Computed values

* P₄TiW₃ in Pm: DFT (r2SCAN) density 10.16 g/cm³, energy above competing phases 34 meV/atom, cohesive energy 5.88 eV/atom, states at Fermi level 0.51 per eV per atom
* AuHf₂Pd₃ in P4mm, no spin: DFT (r2SCAN) volume 17.2 Å³ per atom